PBEsol on HSE06 geometries predicts that substitutional C on the O site paired with substitutional Mg on the Ga site in beta-gallium oxide (charge +2, spin 1/2, on the O site with 3 Ga at a mean 1.91 Å and the Ga site with 6 O at a mean 2.00 Å, about C1 symmetry, nucleus: Ga with 5 O at 1.88 to 2.05 Å, 2.49 Å from the atom with the most spin) has a ⁶⁹Ga quadrupole coupling constant of 24.7 MHz and a Voronoi spin population of the atom of 0.033 electrons.
PBEsol on HSE06 geometries predicts that substitutional Ca on the Ga site paired with substitutional In on the Ga site in wurtzite gallium nitride (charge 0, spin 1/2, about C1 symmetry, nucleus: Ga with 4 N at 1.92 to 1.98 Å, 1.98 Å from the atom with the most spin) has a ⁶⁹Ga quadrupole coupling constant of 16.9 MHz and a Voronoi spin population of the atom of 0.000 electrons.